First-principles data

r2SCAN with semicore states run on a-InGaZnO (In:Ga:Zn = 1:4:1), O atom (bonded to 1 In and 2 Ga at 1.83 to 2.44 Å), undefected host, quenched structure no. 4 (remark: such values missed their lab check; a learned potential made the glass) finished: C_Q (e²qQ/h) of ¹⁷O = 5.88 MHz
HSE06 on r2SCAN geometries run on amorphous indium-zinc oxide (2:1 In:Zn), O atom (bonded to 3 In and 1 Zn; 2.89 Å from the defect) at an O vacancy holding one H (charge -1; as H on metal; the missing O was bonded to 3 In; nearest metals In at 1.7 Å, In at 2.3 Å, In at 2.5 Å, In at 3.0 Å and In at 3.0 Å) (remark: such values missed their lab check; a learned potential made the glass; the structure isn't a minimum in HSE06; it may ionize in a larger cell; metals trap two of the electrons, and in HSE06 such forms are almost never as stable as charge +1) finished: C_Q (e²qQ/h) of ¹⁷O = -3.40 MHz
r2SCAN with semicore states run on amorphous indium-zinc oxide (1:3 In:Zn), O atom (bonded to 1 In and 3 Zn at 1.97 to 2.09 Å), undefected host, quenched structure no. 7 (remark: such values missed their lab check; a learned potential made the glass) finished: C_Q (e²qQ/h) of ¹⁷O = 3.52 MHz
r2SCAN with semicore states run on amorphous In-Ga oxide (In:Ga = 1:2), O atom (bonded to 1 In and 2 Ga at 1.82 to 2.15 Å), defect-free, quenched sample 4 (remark: such values missed their lab check; a learned potential made the glass) finished: C_Q (e²qQ/h) of ¹⁷O = 4.91 MHz
DFT (r2SCAN) run on a-InGaZnO (In:Ga:Zn = 5:1:6), O atom (bonded to 3 In and 1 Ga; to 3 In without the defect; 2.64 Å from the defect) at an O vacancy holding one H (charge -1; as H on metal; the missing O was bonded to 3 In and 1 Ga; nearest metals In at 2.2 Å, In at 2.6 Å, Ga at 2.7 Å, In at 2.8 Å and In at 3.3 Å) (remark: such values missed their lab check; a learned potential made the glass; it may ionize in a larger cell; metals trap two of the electrons, and in HSE06 such forms are almost never as stable as charge +1) finished: C_Q (e²qQ/h) of ¹⁷O = 2.54 MHz, asymmetry parameter η of the electric field gradient tensor = 0.33
DFT (r2SCAN) run on a-InGaZnO (In:Ga:Zn = 1:1:2), O atom (of a hydroxyl; neighbours In at 2.18 Å (which has 6 O), In at 2.19 Å (6 O); H at 0.967 Å; 0.97 Å from the defect) at an O vacancy holding two H (charge +2; as one H on metal and a hydroxyl; the missing O was bonded to 1 Ga and 2 Zn; nearest metals Ga at 1.9 Å, Zn at 2.0 Å, Zn at 2.5 Å, Ga at 3.3 Å and Zn at 3.4 Å) (remark: such values missed their lab check; a learned potential made the glass) finished: C_Q (e²qQ/h) of ¹⁷O = -6.79 MHz, asymmetry parameter η of the electric field gradient tensor = 0.69
r2SCAN with semicore states run on a-InGaZnO (In:Ga:Zn = 2:1:2), O atom (bonded to 1 In, 1 Ga and 1 Zn at 1.80 to 2.20 Å), undefected host, quenched structure no. 7 (remark: such values missed their lab check; a learned potential made the glass; the sign means little, as η is near 1) finished: C_Q (e²qQ/h) of ¹⁷O = 3.64 MHz
LAK on r2SCAN geometries run on a-InGaZnO (In:Ga:Zn = 4:1:1), O atom (bonded to 4 In; 2.85 Å from the defect) at an O vacancy holding one H (charge +1; as H on metal; the missing O was bonded to 3 In; nearest metals In at 2.1 Å, In at 2.3 Å, In at 2.5 Å, In at 3.1 Å and In at 3.2 Å) (remark: such values missed their lab check; a learned potential made the glass) finished: C_Q (e²qQ/h) of ¹⁷O = 2.04 MHz
HSE06 on r2SCAN geometries run on amorphous gallium-zinc oxide (1:2 Ga:Zn), O atom (bonded to 1 Ga and 3 Zn; to 1 Ga and 2 Zn without the defect; 3.00 Å from the defect) at interstitial H (charge -1; as H on metal; nearest metals Ga at 1.5 Å, Ga at 2.6 Å, Zn at 2.9 Å, Zn at 3.0 Å and Ga at 3.1 Å) (remark: such values missed their lab check; a learned potential made the glass; usually not the lowest form at this charge; includes a lasting rearrangement of the glass) finished: C_Q (e²qQ/h) of ¹⁷O = -3.13 MHz
DFT (r2SCAN) run on non-crystalline Ga2O3, O atom (bonded to 3 Ga; 3.83 Å from the defect) at interstitial H (charge +1; as a hydroxyl; nearest metals Ga at 2.4 Å, Ga at 2.7 Å, Ga at 3.1 Å, Ga at 3.3 Å and Ga at 3.3 Å) (remark: such values missed their lab check; a learned potential made the glass) finished: C_Q (e²qQ/h) of ¹⁷O = -5.59 MHz, asymmetry parameter η of the electric field gradient tensor = 0.74
HSE06 on r2SCAN geometries run on amorphous indium-gallium oxide (3:1 In:Ga), O atom (of a hydroxyl; neighbours Ga at 1.85 Å (which has 4 O), In at 2.27 Å (6 O), In at 2.40 Å (6 O); H at 0.977 Å; 0.98 Å from the defect) at interstitial H (charge -1; as a hydroxyl; nearest metals Ga at 2.3 Å, In at 2.6 Å, In at 2.8 Å, Ga at 3.0 Å and In at 3.3 Å) (remark: such values missed their lab check; a learned potential made the glass; the structure isn't a minimum in HSE06; it may ionize in a larger cell; metals trap two of the electrons, and in HSE06 such forms are almost never as stable as charge +1; includes a lasting rearrangement of the glass) finished: C_Q (e²qQ/h) of ¹⁷O = -5.19 MHz, asymmetry parameter η of the electric field gradient tensor = 0.76
LAK on r2SCAN geometries run on a-InGaZnO (In:Ga:Zn = 3:1:2), O atom (bonded to 3 In and 1 Zn; 2.69 Å from the defect) at an O vacancy with one H 2.1 Å away (charge -1; as H on metal; the missing O was bonded to 3 In; the metals nearest to the vacant site are In at 1.8 Å, In at 2.1 Å, In at 2.5 Å, In at 3.7 Å and In at 3.7 Å) (remark: such values missed their lab check; a learned potential made the glass; the structure isn't a minimum in HSE06; it may ionize in a larger cell; metals trap two of the electrons, and in HSE06 such forms are almost never as stable as charge +1) finished: C_Q (e²qQ/h) of ¹⁷O = 0.93 MHz